First-principles data

Task: estimate the r²SCAN+D3(BJ) result for a sheet of V2Sn2S5Se3 (space group Cm) (1 layer) (remark: doubtful).
Answer: work function 5.92 eV

Task: estimate the OFR2 result for neutral hydrogen in an interstitial position in rhombohedral N2 Nb3 (space group #167) (niobium-rich, 40 atoms/cell) (remark: doubtful: it includes the strain energy of another functional's geometry).
Answer: defect formation energy 0.01 eV

Q: What does OFR2 give for Sn substituting for Mg in MgZrRhZn (space group F-43m) (1 in 8)?
A: The density of states within about 0.4 eV of the Fermi level is 0.590 states/eV per atom.

Q: What does Stillinger-Weber (force field) give for monoclinic Cd3 Hg2 S2 Se3 (space group #8)?
A: The shear modulus (Hill average) is 28.56 GPa, the Young's modulus (Hill average) is 73.47 GPa, the highest zone-centre vibration of the computed cell is 354.7 cm⁻¹, the energy of mixing from Cd3Hg2Se5 and Cd3Hg2S5 in the Imm2 structure is 2.244 meV/atom, the Poisson's ratio (Hill average) is 0.286 and the longitudinal speed of sound in a polycrystal is 3.837 km/s.

Task: estimate the r²SCAN+D3(BJ) result for an arsenic substitutional on tellurium (next to 1 Mo and 2 Nb) in triclinic Mo3 Nb1 Se6 Te2 (space group #1) (sublattice concentration 1/4) (remark: doubtful: the average over energy may be far from the value at the Fermi level itself, and can even change the other way).
Answer: density of states within about 0.4 eV of the Fermi level 0.301 states/eV per atom

Task: estimate the LDA result for cubic Co1 V7 (space group #229).
Answer: density of states within about 0.4 eV of the Fermi level 1.341 states/eV per atom

Q: What does PET-OMat-S (machine-learned potential) give for a neutral H vacancy in Sr4N2HBr (space group R-3m) (32-atom cell, from the pure elements)?
A: The defect formation energy is 1.11 eV.

Q: What does MACE-MPA-0 (machine-learned potential) give for a (100)-oriented orthorhombic As1 Hg1 Sb1 Sr2 surface (space group #36) (4.6 Å thick)?
A: The surface energy is 0.59 J/m2.